We ran DFT-PBEsol on ZnHg4Se5 (I-4m2) (remark: without LO-TO splitting) and found that its highest Γ-point phonon frequency is 196 cm⁻¹.